methylated a-SiO₂ (SiOCH model) with 2.8 Si-CH₃ and 1.4 OH per nm², reaction CoCp(CO)2 → Co(C5H5)(CO)* + CO (CoCp(CO)2 = dicarbonyl(cyclopentadienyl)cobalt) at a full inhibitor layer of bis(dimethylamino)dimethylsilane (bound by SiMe2(NMe2)2 + H* → SiC4H12N* + C2H7N; 0.7 per nm²), 1.45 nm² supercell, gas pressure 10 Pa; transition-state theory on rev-vdW-DF2//r2SCAN+rVV10 (remark: not checked against measurements; one patch of a glass that a learned potential made; the slab may have a lower form; with estimated vibrations); log10 of the net rate per site in s⁻¹, ignoring competing reactions (150 °C) -26.4; log10 of the net rate per site in s⁻¹, ignoring competing reactions (250 °C) -21.5; log10 of the net rate per site in s⁻¹, ignoring competing reactions (350 °C) -18.2